Calculations on the (11-20) surface of YNi4ZnSn2 (space group R-3m) (6.3 Å film) with PBEsol (remark: doubtful) yield an average DOS within approximately ±0.2 eV of the Fermi level of 0.623 states/eV per atom.